Within r2SCAN, Zn2InGa9 (P6/mmm) is found to have a shortest Zn–Ga bond length of 2.40 Å, a shortest Ga–Ga distance of 2.68 Å and a shortest In–Ga bond length of 3.28 Å.

Within r2SCAN, Ca3Rh2Ge4 (C2/m, No. 12) is found to have a ρλ product along the least favorable axis of 32.1 ×10⁻¹⁶ Ω m².